DFT results

Q: What does DFT (PBE) give for Rb3NaMg4F12 in Im-3m (+0.75% biaxial strain in the (111) plane)?
A: The energy relative to the unstrained cell is 0.868 meV/atom and the mean in-plane stress, positive in tension is 1.029 GPa.

Q: What does r2SCAN meta-GGA give for a two-dimensional structure of W2HfS3Se3 (biaxial strain ε_∥ = +1%)?
A: The energy relative to the unstrained cell is 2.962 meV/atom and the mean in-plane stress, positive in tension is 1.431 N/m.

Q: What does MACE-MPA-0 (machine-learned potential) give for Zr3Si3N8 in #146 (-3% biaxial strain parallel to (0001))?
A: The energy relative to the unstrained cell is 18.38 meV/atom and the mean in-plane stress, positive in tension is -8.639 GPa.

Task: estimate the DFT (PBEsol) result for α-GeTe in #160 (+2% (0001) biaxial strain, out-of-plane dimension fixed).
Answer: energy relative to the unstrained cell 7.351 meV/atom and mean in-plane stress, positive in tension 2.346 GPa

Q: What does MACE-MPA-0 (machine-learned potential) give for InSc6YN8 in #25 (+1.5% biaxial strain parallel to (001))?
A: The energy relative to the unstrained cell is 7.155 meV/atom and the mean in-plane stress, positive in tension is 6.225 GPa.

Task: estimate the DFT (PBE) result for ordered Na0.25Rb0.75H in #47 (-1% strain applied along the [010] axis).
Answer: energy relative to the unstrained cell 0.378 meV/atom and uniaxial stress, positive in tension -0.264 GPa

Task: estimate the SevenNet-l3i5 (machine-learned potential) result for ordered Sc0.75Ga0.25N in #123 (strained +2.4% in shear between [100] and [001]).
Answer: energy relative to the unstrained cell 2.686 meV/atom and shear stress 3.202 GPa

Q: What does CHGNet 0.3.0+D3(BJ) (machine-learned potential) give for α-LiAlO2 in R-3m (+1.6% uniaxial strain along [1-100])?
A: The energy relative to the unstrained cell is 1.968 meV/atom and the uniaxial stress, positive in tension is 4.835 GPa.

Q: What does MACE-MPA-0 (machine-learned potential) give for CrMo3N4 in #164 (+1.6% strain applied along the [1-100] axis)?
A: The energy relative to the unstrained cell is 3.536 meV/atom and the uniaxial stress, positive in tension is 7.221 GPa.

Task: estimate the GFN1-xTB (tight binding) result for MoWS3Se in #156 (-2.25% (0001) biaxial strain, out-of-plane dimension fixed) (remark: doubtful: it relaxed to a cell whose proportions differ from the given one's by over 8%).
Answer: energy relative to the unstrained cell 12.10 meV/atom and mean in-plane stress, positive in tension -5.087 GPa

Q: What does PBE+D3(BJ) give for ZnSn5O6 in #25 (-2% strain applied along the [010] axis)?
A: The energy relative to the unstrained cell is 0.416 meV/atom, the uniaxial stress, positive in tension is -0.373 GPa and the hole mass (harmonic mean over directions) is 0.947 m_e.

Task: estimate the EAM (force field) result for Mo5Ta3 in #47 (-1.5% biaxial strain parallel to (010)).
Answer: energy relative to the unstrained cell 9.404 meV/atom and mean in-plane stress, positive in tension -6.314 GPa

Q: What does PET-MAD-S 1.6 (machine-learned potential) give for ordered CoGa0.5Al0.5 in #123 (+2% biaxial strain parallel to (110))?
A: The energy relative to the unstrained cell is 10.05 meV/atom and the mean in-plane stress, positive in tension is 6.792 GPa.

Task: estimate the DFT (PBEsol) result for AlGaIn2N4 in #4 (strained +3% in shear between [100] and [010]).
Answer: energy relative to the unstrained cell 2.479 meV/atom and shear stress 2.035 GPa

Task: estimate the DFT (PBE) result for Sc2YN3 in #164 (-0.8% biaxial strain parallel to (0001)).
Answer: energy relative to the unstrained cell 2.262 meV/atom and mean in-plane stress, positive in tension -3.463 GPa

Task: estimate the DFT-LDA result for cristobalite-type BAsO4 (+2% biaxial strain parallel to (110)).
Answer: energy relative to the unstrained cell 3.600 meV/atom and mean in-plane stress, positive in tension 2.578 GPa

Task: estimate the DFT-LDA result for Ti2SiGeO8 in #44 (-3% biaxial strain parallel to (001)).
Answer: energy relative to the unstrained cell 23.82 meV/atom and mean in-plane stress, positive in tension -13.82 GPa

Q: What does CHGNet 0.3.0 (machine-learned potential) give for PtNi3Si4 in Pm (-1.5% uniaxial strain along [010])?
A: The energy relative to the unstrained cell is 0.452 meV/atom and the uniaxial stress, positive in tension is -0.781 GPa.

Q: What does DFT (PBE) give for Zr5CaBa4O15 in #65 (-1% strain applied along the [001] axis)?
A: The energy relative to the unstrained cell is 1.252 meV/atom and the uniaxial stress, positive in tension is -2.759 GPa.

Task: estimate the GFN1-xTB (tight binding) result for SnGeSi4 in Imm2 (+1% biaxial strain in the (001) plane).
Answer: energy relative to the unstrained cell 1.512 meV/atom and mean in-plane stress, positive in tension 1.005 GPa

Q: What does PBE+D3(BJ) give for TiAsCl in P3m1 (+3% biaxial strain in the (0001) plane, other dimensions held)?
A: The energy relative to the unstrained cell is 11.66 meV/atom and the mean in-plane stress, positive in tension is 3.423 GPa.

Task: estimate the MACE-MPA-0 (machine-learned potential) result for Ba2PbSnO6 in P4/mmm (+1.5% uniaxial strain along [100], other dimensions held).
Answer: energy relative to the unstrained cell 2.144 meV/atom and uniaxial stress, positive in tension 2.895 GPa

Task: estimate the DFT (PBEsol) result for In2GaAsSb2 in Imm2 (+2.4% biaxial strain in the (010) plane).
Answer: energy relative to the unstrained cell 9.823 meV/atom and mean in-plane stress, positive in tension 2.148 GPa

Q: What does DFT (PBEsol) give for WHfO5 in #31 (-0.5% biaxial strain parallel to (010))?
A: The energy relative to the unstrained cell is 1.066 meV/atom and the mean in-plane stress, positive in tension is -2.138 GPa.